Computed values

Calculations on In$_{2}$S$_{3}$ (#109) (element: In) with PBEsol, harmonic yield a PBEsol rms displacement of In along one axis at 298 K of 0.157 Å.